DFT results

r2SCAN gives a Sr₂TaN₃(010) slab (space group C2/c, No. 15) (remark: on (010), with the saddle 0.06 eV below the gas) a dissociative adsorption barrier of gas-phase H₂ (r2SCAN) of 0 eV. r2SCAN gives a Co₂Sn₃Te₃(10-11) slab (space group R-3, No. 148) (remark: on (10−11), next to Co and Te) a dissociative adsorption barrier of gas-phase H₂ (r2SCAN) of 0.06 eV, a dissociation barrier of adsorbed H₂ (r2SCAN) of 0.65 eV, an ETS for H₂ dissociation in r2SCAN of 0.06 eV and a DFT-r2SCAN energy of side-by-side H₂ dissociation products of -0.25 eV. r2SCAN predicts that a Ba₃Fe₃N₅(100) slab (space group P-1, No. 2) (remark: on (100), next to Ba and Fe) has a dissociative adsorption barrier of gas-phase H₂ (r2SCAN) of 0.83 eV. r2SCAN predicts that an YbPdInGa(001) slab (space group Pnma, No. 62) (remark: on (001), next to Ga and Yb) has a dissociative adsorption barrier of gas-phase H₂ (r2SCAN) of 0.13 eV, a dissociation barrier of adsorbed H₂ (r2SCAN) of 0.26 eV and an ETS for H₂ dissociation in r2SCAN of 0.13 eV. r2SCAN predicts that a CuGe₂As₃(001) slab (space group Cc, No. 9) (remark: on the As side of (001), next to As) has a dissociative adsorption barrier of gas-phase H₂ (r2SCAN) of 0.45 eV, a DFT-r2SCAN energy of side-by-side H₂ dissociation products of -1.03 eV and an ETS for H₂ dissociation in r2SCAN of 0.45 eV. r2SCAN predicts that a Rh₂Cu₂Zn₂Ge(110) slab (space group I4/mmm, No. 139) (remark: on (110), with the saddle 0.46 eV below the gas) has a dissociative adsorption barrier of gas-phase H₂ (r2SCAN) of 0 eV. r2SCAN predicts that the (001) surface of SrLaSiO3N (space group Pnma) (remark: on (001), next to La, N and Sr) has a dissociative adsorption barrier of gas-phase H₂ (r2SCAN) of 0.11 eV, a dissociation barrier of adsorbed H₂ (r2SCAN) of 0.19 eV, an ETS for H₂ dissociation in r2SCAN of 0.11 eV and a DFT-r2SCAN energy of side-by-side H₂ dissociation products of -0.18 eV. r2SCAN gives a La₃AsTe₃(100) slab (space group P2₁3, No. 198) (remark: on (100), next to As and La) a dissociative adsorption barrier of gas-phase H₂ (r2SCAN) of 0.36 eV, a dissociation barrier of adsorbed H₂ (r2SCAN) of 0.53 eV, an ETS for H₂ dissociation in r2SCAN of 0.36 eV and a DFT-r2SCAN energy of side-by-side H₂ dissociation products of 0.25 eV. r2SCAN predicts that a NaNb₂O₅(100) slab (space group C2/m, No. 12) (remark: on (100), next to Na and O) has a dissociative adsorption barrier of gas-phase H₂ (r2SCAN) of 1.32 eV, a dissociation barrier of adsorbed H₂ (r2SCAN) of 1.38 eV and an ETS for H₂ dissociation in r2SCAN of 1.32 eV. r2SCAN gives a Ni₂Al₂Si(01-11) slab (space group P-3m1, No. 164) (remark: on (01−11), next to Ni) a dissociative adsorption barrier of gas-phase H₂ (r2SCAN) of 0.08 eV, a dissociation barrier of adsorbed H₂ (r2SCAN) of 0.23 eV and an ETS for H₂ dissociation in r2SCAN of 0.08 eV. r2SCAN predicts that a Ni₃InN(100) slab (space group Pm-3m, No. 221) (remark: on the NiIn side of (100), next to Ni) has a dissociative adsorption barrier of gas-phase H₂ (r2SCAN) of 0.25 eV, a dissociation barrier of adsorbed H₂ (r2SCAN) of 0.58 eV, an ETS for H₂ dissociation in r2SCAN of 0.25 eV and a DFT-r2SCAN energy of side-by-side H₂ dissociation products of -0.82 eV. r2SCAN gives a Rh₇PdZn₆Te(0001) slab (space group P3m1, No. 156) (remark: on the second side of (0001), with the saddle 0.74 eV below the gas) a dissociative adsorption barrier of gas-phase H₂ (r2SCAN) of 0 eV.